First-principles data

1. amorphous SiO2 with 4.1 OH per 100 Å² of surface, W(CO)6 adsorbed on a full inhibitor layer of (dimethylamino)trimethylsilane (bound by SiMe3(NMe2) + H* → SiC3H9* + C2H7N; 2.8 per nm²), 1.45 nm² of surface per supercell: transition-state theory on optB88-vdW//r2SCAN+rVV10 (remark: not checked against measurements; one patch of a glass that a learned potential made; the slab has a lower form; with estimated vibrations) activation energy for molecular desorption from the Arrhenius equation at 250 °C 0.62 eV, log10 k_des (k_des in s⁻¹) for desorption of the intact molecule at 150 °C 9.1, log10 k_des (k_des in s⁻¹) for desorption of the intact molecule at 250 °C 10.5, log10 k_des (k_des in s⁻¹) for desorption of the intact molecule at 350 °C 11.5
2. amorphous HfO2 with 6.7 OH per nm², tetrakis(tert-butoxo)hafnium adsorbed on a full inhibitor layer of acetylacetone (enol) (bound by Hacac + OH* → C5H7O2* + H2O; 3.3 per nm²), less one molecule per cell,, 1.19 nm² cell: transition-state theory on optB88-vdW//r2SCAN+rVV10 (remark: not checked against measurements; crowded by its periodic images; one patch of a glass that a learned potential made; with estimated vibrations) activation energy for molecular desorption from the Arrhenius equation at 250 °C 1.18 eV, log10 k_des (k_des in s⁻¹) for desorption of the intact molecule at 150 °C 6.8, log10 k_des (k_des in s⁻¹) for desorption of the intact molecule at 250 °C 9.5, log10 k_des (k_des in s⁻¹) for desorption of the intact molecule at 350 °C 11.3
3. amorphous Si3N4 with 4.3×10¹⁴ cm⁻² NH2 and 4.3×10¹⁴ cm⁻² NH, butylamine adsorbed, 1.16 nm² of surface per supercell: transition-state theory on HSE06-D3(BJ)//r2SCAN+rVV10 (remark: not checked against measurements; one patch of a glass that a learned potential made; the slab has a lower form) activation energy for molecular desorption from the Arrhenius equation at 250 °C 0.77 eV, log10 k_des (k_des in s⁻¹) for desorption of the intact molecule at 150 °C 9.2, log10 k_des (k_des in s⁻¹) for desorption of the intact molecule at 250 °C 11.0, log10 k_des (k_des in s⁻¹) for desorption of the intact molecule at 350 °C 12.2, log10 k_des (k_des in s⁻¹) for desorption of the intact molecule at 450 °C 13.0
4. amorphous Al2O3 with 7.2 OH per 100 Å² of surface, BCl3 adsorbed, 1.11 nm² of surface per supercell: transition-state theory on r2SCAN+rVV10 (remark: not checked against measurements; includes a surface proton's move; one patch of a glass that a learned potential made; the slab has a lower form) activation energy for molecular desorption from the Arrhenius equation at 250 °C 1.71 eV, log10 of the pre-exponential factor for molecular desorption in s⁻¹ at 250 °C 17.2, log10 k_des (k_des in s⁻¹) for desorption of the intact molecule at 150 °C -3.2, log10 k_des (k_des in s⁻¹) for desorption of the intact molecule at 250 °C 0.7, log10 k_des (k_des in s⁻¹) for desorption of the intact molecule at 350 °C 3.3, log10 k_des (k_des in s⁻¹) for desorption of the intact molecule at 450 °C 5.2
5. clean (110) facet of Mo, TaCl5 adsorbed on a full inhibitor layer of (dimethylamino)trimethylsilane (bound by SiMe3(NMe2) → SiC5H14N* + ½ H2; 2.0 per nm²), 1.54 nm² of surface per supercell: transition-state theory on optB88-vdW//r2SCAN+rVV10 (remark: not checked against measurements; with estimated vibrations) activation energy for molecular desorption from the Arrhenius equation at 400 °C 0.86 eV, log10 k_des (k_des in s⁻¹) for desorption of the intact molecule at 250 °C 9.3, log10 k_des (k_des in s⁻¹) for desorption of the intact molecule at 400 °C 11.2, log10 k_des (k_des in s⁻¹) for desorption of the intact molecule at 550 °C 12.4
6. clean (110) facet of W, (cyclopentadienyl)tris(dimethylamido)zirconium adsorbed on a full inhibitor layer of aniline (bound by aniline → C6H6N* + ½ H2; 2.0 per nm²), less one molecule per cell,, 1.48 nm² of surface per supercell: transition-state theory on r2SCAN+rVV10 (remark: not checked against measurements; with estimated vibrations) activation energy for molecular desorption from the Arrhenius equation at 250 °C 1.75 eV, log10 of the pre-exponential factor for molecular desorption in s⁻¹ at 250 °C 24.1, log10 k_des (k_des in s⁻¹) for desorption of the intact molecule at 150 °C 3.3, log10 k_des (k_des in s⁻¹) for desorption of the intact molecule at 250 °C 7.3, log10 k_des (k_des in s⁻¹) for desorption of the intact molecule at 350 °C 10.0
7. clean TiN (100) facet, RuO4 adsorbed on a full inhibitor layer of pivalic acid (bound by tBuCOOH → C5H9O2* + ½ H2; 3.9 per nm²), less one molecule per cell,, 1.78 nm² of surface per supercell: transition-state theory on optB88-vdW//r2SCAN+rVV10 (remark: not checked against measurements; its electronic state is in doubt; with estimated vibrations) activation energy for molecular desorption from the Arrhenius equation at 250 °C 3.95 eV, log10 k_des (k_des in s⁻¹) for desorption of the intact molecule at 150 °C -29.3, log10 k_des (k_des in s⁻¹) for desorption of the intact molecule at 250 °C -20.3, log10 k_des (k_des in s⁻¹) for desorption of the intact molecule at 350 °C -14.2
8. clean (0001) facet of Ru, (ethylcyclopentadienyl)(pyrrolyl)ruthenium adsorbed on a full inhibitor layer of aniline (bound by aniline → C6H6N* + ½ H2; 1.9 per nm²), 1.57 nm² of surface per supercell: transition-state theory on r2SCAN+rVV10 (remark: not checked against measurements; the inhibitors move aside, over an unknown barrier; with estimated vibrations) activation energy for molecular desorption from the Arrhenius equation at 250 °C 1.89 eV, log10 of the pre-exponential factor for molecular desorption in s⁻¹ at 250 °C 18.4, log10 k_des (k_des in s⁻¹) for desorption of the intact molecule at 150 °C -4.2, log10 k_des (k_des in s⁻¹) for desorption of the intact molecule at 250 °C 0.2, log10 k_des (k_des in s⁻¹) for desorption of the intact molecule at 350 °C 3.1
9. amorphous InGaZnO4 with 6.9 OH per 100 Å² of surface, (dimethylamino)trimethylsilane adsorbed, 1.16 nm² of surface per supercell: transition-state theory on ωB97M-V//r2SCAN+rVV10 (remark: not checked against measurements; one patch of a glass that a learned potential made; the slab has a lower form) activation energy for molecular desorption from the Arrhenius equation at 250 °C 0.91 eV, log10 k_des (k_des in s⁻¹) for desorption of the intact molecule at 150 °C 8.4, log10 k_des (k_des in s⁻¹) for desorption of the intact molecule at 250 °C 10.5, log10 k_des (k_des in s⁻¹) for desorption of the intact molecule at 350 °C 11.9, log10 k_des (k_des in s⁻¹) for desorption of the intact molecule at 450 °C 12.9
10. Cu2O(100) model of the Cu native oxide, with 5.6 bridging OH sites per nm², tricarbonyl(trimethylenemethane)ruthenium adsorbed on a full inhibitor layer of bis(dimethylamino)dimethylsilane (bound by SiMe2(NMe2)2 + H* → SiC4H12N* + C2H7N; 1.4 per nm²), less one molecule per cell,, 1.43 nm² of surface per supercell: transition-state theory on HSE06-D3(BJ)//r2SCAN+rVV10 (remark: not checked against measurements; with estimated vibrations) activation energy for molecular desorption from the Arrhenius equation at 250 °C 0.66 eV, log10 k_des (k_des in s⁻¹) for desorption of the intact molecule at 150 °C 9.6, log10 k_des (k_des in s⁻¹) for desorption of the intact molecule at 250 °C 11.2, log10 k_des (k_des in s⁻¹) for desorption of the intact molecule at 350 °C 12.2
11. amorphous Ta2O5 with 4.7 OH per 100 Å² of surface, bis(2,4-dimethylpentadienyl)ruthenium adsorbed, 1.27 nm² of surface per supercell: transition-state theory on rev-vdW-DF2//r2SCAN+rVV10 (remark: not checked against measurements; one patch of a glass that a learned potential made; the slab has a lower form) activation energy for molecular desorption from the Arrhenius equation at 250 °C 0.99 eV, log10 k_des (k_des in s⁻¹) for desorption of the intact molecule at 150 °C 6.5, log10 k_des (k_des in s⁻¹) for desorption of the intact molecule at 250 °C 8.8, log10 k_des (k_des in s⁻¹) for desorption of the intact molecule at 350 °C 10.3, log10 k_des (k_des in s⁻¹) for desorption of the intact molecule at 450 °C 11.4
12. clean (111) facet of Cu, MoCl5 adsorbed on a full inhibitor layer of acetylacetone (enol) (bound by Hacac → C5H7O2* + ½ H2; 2.7 per nm²), 1.48 nm² of surface per supercell: transition-state theory on r2SCAN+rVV10 (remark: not checked against measurements; the inhibitors move aside, over an unknown barrier; with estimated vibrations) activation energy for molecular desorption from the Arrhenius equation at 400 °C 4.20 eV, log10 of the pre-exponential factor for molecular desorption in s⁻¹ at 400 °C 17.7, log10 k_des (k_des in s⁻¹) for desorption of the intact molecule at 250 °C -22.8, log10 k_des (k_des in s⁻¹) for desorption of the intact molecule at 400 °C -13.8, log10 k_des (k_des in s⁻¹) for desorption of the intact molecule at 550 °C -8.0
13. hydroxylated monoclinic ZrO2(-111) facet bearing 4.5 bridging OH groups per square nanometer, tetrakis(ethylmethylamido)hafnium adsorbed, 1.33 nm² of surface per supercell: transition-state theory on rev-vdW-DF2//r2SCAN+rVV10 (remark: not checked against measurements; includes a rearrangement of the surface) activation energy for molecular desorption from the Arrhenius equation at 250 °C 1.56 eV, log10 k_des (k_des in s⁻¹) for desorption of the intact molecule at 150 °C 6.2, log10 k_des (k_des in s⁻¹) for desorption of the intact molecule at 250 °C 9.8, log10 k_des (k_des in s⁻¹) for desorption of the intact molecule at 350 °C 12.2
14. amorphous TiO2 with 4.1 OH per 100 Å² of surface, MoCl5 adsorbed, 1.46 nm² of surface per supercell: transition-state theory on optB88-vdW//r2SCAN+rVV10 (remark: not checked against measurements; includes a surface proton's move; one patch of a glass that a learned potential made) activation energy for molecular desorption from the Arrhenius equation at 250 °C 1.28 eV, log10 k_des (k_des in s⁻¹) for desorption of the intact molecule at 150 °C 3.1, log10 k_des (k_des in s⁻¹) for desorption of the intact molecule at 250 °C 6.0, log10 k_des (k_des in s⁻¹) for desorption of the intact molecule at 350 °C 8.0, log10 k_des (k_des in s⁻¹) for desorption of the intact molecule at 450 °C 9.4
15. 2×1 reconstruction of Si(100) with one OH and one H coadsorbed on each dimer and OH at the same end of every dimer in a row, bis(ethylcyclopentadienyl)ruthenium adsorbed on a full inhibitor layer of (dimethylamino)trimethylsilane (bound by SiMe3(NMe2) + H* → SiC3H9* + C2H7N; 3.4 per nm²), 1.18 nm² of surface per supercell: transition-state theory on optB88-vdW//r2SCAN+rVV10 (remark: not checked against measurements; crowded by its periodic images; with estimated vibrations) activation energy for molecular desorption from the Arrhenius equation at 250 °C 0.77 eV, log10 k_des (k_des in s⁻¹) for desorption of the intact molecule at 150 °C 9.0, log10 k_des (k_des in s⁻¹) for desorption of the intact molecule at 250 °C 10.8, log10 k_des (k_des in s⁻¹) for desorption of the intact molecule at 350 °C 12.0
16. AlN(0001) with 3/4 ML NH2 and 1/4 ML NH3 on the top-layer Al atoms, bis(cyclopentadienyl)dimethylhafnium adsorbed, 1.00 nm² of surface per supercell: transition-state theory on optB88-vdW//r2SCAN+rVV10 (remark: not checked against measurements; the polar slab has an unscreened field) activation energy for molecular desorption from the Arrhenius equation at 250 °C 0.71 eV, log10 k_des (k_des in s⁻¹) for desorption of the intact molecule at 150 °C 8.7, log10 k_des (k_des in s⁻¹) for desorption of the intact molecule at 250 °C 10.3, log10 k_des (k_des in s⁻¹) for desorption of the intact molecule at 350 °C 11.4, log10 k_des (k_des in s⁻¹) for desorption of the intact molecule at 450 °C 12.2